crystal; symmetry; system; theory; remark; result; experiment
La3Au3Bi4; I-43d; (310) surface; r2SCAN; may be polar; γ_surf 0.86 J/m²; -
wurtsalt ZrZnN₂; -; (101̄3)-oriented surface; r2SCAN; may be polar; γ_surf 1.64 J/m²; -
Ba₅Ru₂O₁₁; C2/c; -; r2SCAN; -; "modulus of elasticity in shear 42 GPa; tensile modulus 110 GPa"; -
antifluorite Mg₂Ge; -; -; HSE06; -; volume 21.6 Å3/atom; -
CrPrO₄; I4₁/amd; -; r²SCAN+U; -; ΔH_f -2.73 eV per atom; -
hexagonal GaPtMn; P6₃/mmc; (112̄4)-oriented surface; r2SCAN; -; work function 4.39 eV; -
Ni3AlO6; P-3m1; -; r2SCAN; -; "D_calc 5.07 g/cm^3; cohesive energy per atom 5.04 eV per atom; density of states at the Fermi energy 0.19 per eV per atom"; -
SnAlMg₁₄; P6̄m2; (202̄1)-oriented surface; r2SCAN; -; γ_surf 0.70 J/m²; -
As2TeSe2; C2/m; -; rev-vdW-DF2; -; computed minimum direct band gap 0.50 eV; -
V₈BaO₁₆; P1̄; -; r²SCAN+U; the magnetic order is undecided; net magnetization 0.40 μB per atom; -
Pd₅Mn₃; Cmmm; -; r2SCAN; -; "largest site-resolved magnetic moment 4.17 Bohr magnetons; magnetization 0.42 T; magnitude of the spin polarisation P at the Fermi energy 3.7 %; min(E_non-FM) − E_FM -82 meV per magnetic atom"; ordered moment = 3.4 μB (orthorhombic, powder, for Mn, other of two inequivalent Mn sites, neutron diffraction)
Sc₂CaF₈; I4̄2m; -; r2SCAN; -; ΔH_f -4.22 eV per atom; -